Computed values

## Ba2CaPd3Sb4 (No. 115)
r2SCAN+rVV10 results
size of the Ca NMR quadrupolar coupling C_Q: 0.088 MHz
Ca NQR frequency ν_NQR (highest line): 0.019 MHz

## EuCu2Ga3 (P6/mmm)
r2SCAN meta-GGA results
size of the Cu NMR quadrupolar coupling C_Q: 3.03 MHz
Cu NQR frequency ν_NQR (highest line): 1.52 MHz
V_zz(Ga): -4.51 ×10²¹ V/m²
asymmetry parameter of the electric field gradient at Ga: 0.46
size of the Ga NMR quadrupolar coupling C_Q: 18.7 MHz
Ga NQR frequency ν_NQR (highest line): 9.65 MHz